According to PBEsol, VZr$_{3}$ [Fm$\bar{3}$m] (remark: doubtful: it includes the strain energy of another functional's geometry) has a mixing energy relative to V and Zr in the Im$\bar{3}$m structure of 135.6 meV/atom. At the PBEsol level, V$_{3}$Zr [Fm$\bar{3}$m] (remark: doubtful: it includes the strain energy of another functional's geometry) shows a mixing energy relative to V and Zr in the Im$\bar{3}$m structure of 174.5 meV/atom.